Computed values

amorphous In-Ga oxide (In:Ga = 2:1), In atom (neighbours O at 2.05, 2.11, 2.14, 2.22 and 2.23 Å; nearest metal In at 3.22 Å; 2.34 Å from the defect) at an O vacancy (charge +2; the missing O was bonded to 4 In; nearest metals In at 2.2 Å, In at 2.3 Å, In at 2.3 Å, In at 2.5 Å and In at 3.6 Å)
functional: r²SCAN
remark: not checked against measurements; a learned potential made the glass; without the cell's charged background, about 0.2 eV higher per unit of positive charge; with the core hole its sign may differ
initial-state In 1s core-level shift (CLS) from the mean In binding energy in the defect-free film: 0.46 eV
In 1s binding energy shift without final-state effects, relative to the same atom in the absence of the defect: 0.54 eV

amorphous InGaO_x (In/Ga = 3/1), In atom (bonded to 5 O; 2.57 Å from the defect) at interstitial H (charge -1; as a hydroxyl; nearest metals In at 2.6 Å, In at 2.6 Å, In at 3.0 Å, In at 3.0 Å and Ga at 3.2 Å)
functional: r²SCAN
remark: not checked against measurements; a learned potential made the glass; it may ionize in a larger cell; metals trap two of the electrons, and in HSE06 such forms are almost never as stable as charge +1; includes a lasting rearrangement of the glass; without the cell's charged background, about 0.2 eV higher per unit of positive charge; with the core hole its sign may differ
initial-state In 1s core-level shift (CLS) from the mean In binding energy in the defect-free film: 0.26 eV
In 1s binding energy shift without final-state effects, relative to the same atom in the absence of the defect: 0.13 eV

amorphous In-Zn oxide (In:Zn = 2:1), In atom (bonded to 6 O; to 5 O without the defect; 2.50 Å from the defect) at interstitial H (charge -1; as a hydroxyl; nearest metals Zn at 2.3 Å, In at 2.5 Å, In at 2.7 Å, In at 2.8 Å and In at 2.9 Å)
functional: r²SCAN
remark: not checked against measurements; a learned potential made the glass; it may ionize in a larger cell; metals trap two of the electrons, and in HSE06 such forms are almost never as stable as charge +1; without the cell's charged background, about 0.2 eV higher per unit of positive charge; with the core hole its sign may differ
initial-state In 1s core-level shift (CLS) from the mean In binding energy in the defect-free film: -0.25 eV
In 1s binding energy shift without final-state effects, relative to the same atom in the absence of the defect: -0.18 eV

amorphous InGaO_x (In/Ga = 1/1), In atom (bonded to 5 O; 3.43 Å from the defect) at an O vacancy (charge +2; the missing O was bonded to 1 In and 2 Ga; nearest metals Ga at 1.9 Å, Ga at 2.1 Å, In at 2.4 Å, In at 3.4 Å and In at 3.6 Å)
functional: r²SCAN
remark: not checked against measurements; a learned potential made the glass; without the cell's charged background, about 0.2 eV higher per unit of positive charge; with the core hole its sign may differ
initial-state In 1s core-level shift (CLS) from the mean In binding energy in the defect-free film: 0.77 eV
In 1s binding energy shift without final-state effects, relative to the same atom in the absence of the defect: 0.40 eV